Computed values

Within GGA-PBEsol, ZnHgCd₂S₄ (#8) is found to have a conduction-band effective mass of 0.10 m_0.
Within GGA-PBEsol, B₄SbP₃ (#215) is found to have a conduction-band effective mass of 0.29 m_0.
Within GGA-PBE, Cd₆Te₅Se (#157) (+1.6% biaxial strain in the (0001) plane) is found to have a conduction-band effective mass of 0.05 m_0.
Within r2SCAN+rVV10, CuH4CoO4 (P-1) (remark: doubtful) is found to have a conduction-band effective mass of 2.00 m_0.
CSi2N4 (P21/m) was studied in GGA-PBE (remark: doubtful), where its conduction-band effective mass equals 0.70 m_0.
Within GGA-PBE, Al₃Ga₂InN₆ (#8) (at 8 GPa) is found to have a conduction-band effective mass of 0.23 m_0.
W4S5Se3 (P3m1) (-1% biaxial strain in the (0001) plane) was studied in AM05, where its conduction-band effective mass equals 0.58 m_0.
BeMg2S2Se (P3m1) was studied in GGA-PBE, where its conduction-band effective mass equals 0.26 m_0.
Zn₃CaO₄ (#156) was studied in LAK, where its conduction-band effective mass equals 0.27 m_0.
ordered Cd₀.₂₅Zn₀.₇₅O (#8) (+2% uniaxial strain along [100]) was studied in RPBE, where its conduction-band effective mass equals 0.09 m_0.
Hf₂Sr₂O₅Te (#97) (at 4 GPa) was studied in r²SCAN, where its conduction-band effective mass equals 0.79 m_0.
ordered GaP₀.₆As₀.₄ (#160) (-1.5% uniaxial strain along [1-100]) was studied in vdW-DF2, where its conduction-band effective mass equals 0.06 m_0.